Simulation summary

| compound | symmetry | case | functional | remark | result | experiment |
|---|---|---|---|---|---|---|
| orthorhombic Ba₂OI₂ | Ibam, #72 | - | HSE06@PBE | - | calculated maximum gap around the Fermi energy 4.281 eV; calculated ε(lowest unoccupied) − ε(highest occupied) 4.281 eV | - |
| monoclinic In₂GaSe₃ | Cm, #8 | - | PET-OMat-S+D3(BJ) (machine-learned potential) | - | formation energy per atom -0.50 eV/atom | - |
| (112̄0) rhombohedral ordered AlP₀.₇₅As₀.₂₅ surface | R3m, #160 | film 3.9 angstroms in thickness | LDA | - | ionisation energy 6.09 eV | - |
| trigonal Ge₁₁Si | P3m1, #156 | neutral interstitial Cu, 36-atom simulation cell | PBE0 | - | largest local magnetic moment (spin contribution) 0.092 μB | - |
| (010) orthorhombic TiTa surface | Cmmm, #65 | film 9.3 angstroms in thickness | vdW-DF-cx | - | work function 4.76 eV | - |
| monoclinic ordered MoS₀.₅Se₁.₅ | P2/m, #10 | 2D form, 3L | PBE+D3(BJ) | doubtful | conduction band minimum below the vacuum level 3.96 eV | - |
| rhombohedral K₃Au₃Sb₂ | R3̄m, #166 | - | HSE06@PBE | - | calculated energy band gap 1.35 eV | - |
| RuNiGeSi | P21 | (100) surface, 4.7 Å film | PBE | - | work function 4.38 eV | - |
| W2Re2S4Te3Se | Pm | - | PBE | - | magnetic moment per atom 0.00 μ_B/atom | - |
| rhombohedral NiO | R3̄m, #166 | Cd incorporated on the Ni sublattice, on 1 of 14 sublattice sites | PBE | doubtful: it includes the strain energy of another functional's geometry | substitution energy -0.05 eV | - |
| Bi2Sb2SeTe5 | - | sheet | PBE | doubtful | conduction band minimum below the vacuum level 4.44 eV | - |
| monoclinic Ge₂Sb₄Se₃Te₅ | Cm, #8 | - | HSE06@PBE | - | calculated energy band gap 0.65 eV | - |
| beta-Si₃N₄ | P6₃/m, #176 | C incorporated on the N sublattice (site 1 of 2), x_C = 6.25% | HSE06 | - | calculated maximum gap around the Fermi energy 2.339 eV; calculated ε(lowest unoccupied) − ε(highest occupied) 1.959 eV; total magnetic moment per cell 1 μB; largest local magnetic moment (spin contribution) 0.387 μB | undoped Si3N4 (amorphous): band gap 5.0 eV (stoichiometric) |
| rhombohedral Li₂TaNbO₆ | R3, #146 | - | PBEsol | - | highest Gamma-point phonon wavenumber of the calculated cell 891.7 1/cm; energy of mixing ΔE_mix (reference states: LiTaO₃ and LiNbO₃, both in space group R3c) 1.800 meV atom⁻¹ | - |
| hexagonal ordered In₀.₅Ga₀.₅S | P6₃mc, #186 | 2D form, 3L | rVV10 | - | cleavage energy Ecl 0.32 J m⁻² | - |
| thortveitite (Sc₂Si₂O₇) | - | - | SevenNet-0+D3(BJ) (machine-learned potential) | - | formation energy per atom -3.27 eV/atom | - |